Simulation summary

1. Y2Ni2Ga (Immm): r²SCAN C<sub>abs</sub>/V of a small sphere in water (400–700 nm) 19 μm²/μm³, C<sub>abs</sub>/V of a small sphere in water (700–1350 nm) 5.6 μm²/μm³
2. Ba<sub>2</sub>RhPd<sub>3</sub>Sb<sub>4</sub> (No. 115): r²SCAN C<sub>abs</sub>/V of a small sphere in water (400–700 nm) 26 μm²/μm³, C<sub>abs</sub>/V of a small sphere in water (700–1350 nm) 7.7 μm²/μm³
3. Y<sub>6</sub>PtAs<sub>2</sub>S<sub>3</sub> (No. 12): r²SCAN C<sub>abs</sub>/V of a small sphere in water (400–700 nm) 18 μm²/μm³, C<sub>abs</sub>/V of a small sphere in water (700–1350 nm) 14 μm²/μm³
4. Hf<sub>4</sub>BiAsP<sub>2</sub> (No. 187): r²SCAN C<sub>abs</sub>/V of a small sphere in water (400–700 nm) 14 μm²/μm³, C<sub>abs</sub>/V of a small sphere in water (700–1350 nm) 5.2 μm²/μm³
5. SrCa<sub>2</sub>Ga<sub>6</sub> (No. 191): r²SCAN C<sub>abs</sub>/V of a small sphere in water (400–700 nm) 15 μm²/μm³, C<sub>abs</sub>/V of a small sphere in water (700–1350 nm) 6.7 μm²/μm³
6. CaLaY<sub>2</sub>Se<sub>4</sub> (No. 10): r²SCAN+rVV10 C<sub>abs</sub>/V of a small sphere in water (400–700 nm) 31 μm²/μm³, C<sub>abs</sub>/V of a small sphere in water (700–1350 nm) 21 μm²/μm³
7. Rh<sub>2</sub>CoSn (No. 139): r²SCAN C<sub>abs</sub>/V of a small sphere in water (400–700 nm) 12 μm²/μm³, C<sub>abs</sub>/V of a small sphere in water (700–1350 nm) 5.5 μm²/μm³
8. InMo<sub>3</sub>Se<sub>3</sub> (No. 176): r²SCAN C<sub>abs</sub>/V of a small sphere in water (400–700 nm) 6.0 μm²/μm³, C<sub>abs</sub>/V of a small sphere in water (700–1350 nm) 0.89 μm²/μm³